Computed values

r2SCAN meta-GGA run on Rb4Al3InGa2 in Imm2 finished: energy of mixing from Rb4Al5In and Rb4InGa5 in the Imm2 structure = -22.69 meV/atom